Calculated properties

With r²SCAN, we obtain for In₅Au₃Ag₂ (space group Pm) (remark: doubtful: the cell and its end members may not have kept one structure) a mixing energy relative to AgIn and AuIn in the Pm structure of -29.16 meV/atom.